Simulation summary

At the r2SCAN+rVV10 level, BaKPS₄ [Pnma] shows a barycentre of the filled part of the S 3p band referenced to the valence band edge E_v of -2.08 eV.
According to r2SCAN+rVV10, PuAgBa₃S₆ [R3̄c] has a barycentre of the filled part of the Pu 5f band referenced to the valence band edge E_v of -1.52 eV, an occupation n_3p per S atom of 4.9 and a barycentre of the filled part of the S 3p band referenced to the valence band edge E_v of -1.86 eV.
According to r2SCAN+rVV10, PaSr₂Na₃Te₆ [C2/m] has a barycentre of the filled part of the Te 5p band referenced to the valence band edge E_v of -1.20 eV.
At the r2SCAN+rVV10 level, ThK₂Cl₆ [P2₁/c] shows a barycentre of the filled part of the Cl 3p band referenced to the valence band edge E_v of -0.86 eV.
At the r2SCAN+rVV10 level, GaK₂I₅ [I4mm] shows a barycentre of the filled part of the I 5p band referenced to the valence band edge E_v of -1.64 eV.
According to r2SCAN+rVV10, MgCsAsCl₆ [P312] has a barycentre of the filled part of the Cl 3p band referenced to the valence band edge E_v of -1.98 eV.
According to r2SCAN+rVV10, Cs2Li2ZrTe4 [C222] has a barycentre of the filled part of the Te 5p band referenced to the valence band edge E_v of -1.55 eV.
According to DFT-r2SCAN, α-ZnLi₂GeS₄ has a barycentre of the filled part of the S 3p band referenced to the valence band edge E_v of -1.81 eV.
At the r2SCAN+rVV10 level, K2LiGdCl6 [Fm-3m] shows a barycentre of the filled part of the Cl 3p band referenced to the valence band edge E_v of -1.21 eV.
At the r2SCAN+rVV10 level, AuLaBaTe₂Se [Cmcm] shows a barycentre of the filled part of the Au 5d band referenced to the valence band edge E_v of -3.83 eV, an occupation n_5s per Te atom of 1.8, a barycentre of the filled part of the Te 5s band referenced to the valence band edge E_v of -10.57 eV, an occupation n_5p per Te atom of 4.8, a barycentre of the filled part of the Te 5p band referenced to the valence band edge E_v of -2.05 eV and an occupation n_4p per Se atom of 4.9.
According to r2SCAN+rVV10, Cs3SbSe4 [Pnma] has a barycentre of the filled part of the Se 4p band referenced to the valence band edge E_v of -1.01 eV.
According to r2SCAN+rVV10, In₃SBr₇ [P3m1] has a barycentre of the filled part of the Br 4p band referenced to the valence band edge E_v of -1.49 eV.